Compound & Symmetry & System & Theory & Result \\
\hline
TaNb2N3 & P-6m2 & neutral Ta vacancy, 24-atom cell & DFT-PBE & electronic density of states near the Fermi level (within about 0.4 eV) 0.282 states/eV per atom \\
schreibersite (Fe₃P) & - & V_Fe[0] (next to 10 Fe and 4 P), 32-atom simulation cell & DFT-PBEsol & electronic density of states near the Fermi level (within about 0.4 eV) 0.997 states/eV per atom; DOS spin polarization near EF -21.92 %; total spin moment per cell 39.67 Bohr magnetons; highest spin moment of any atom 2.178 Bohr magnetons \\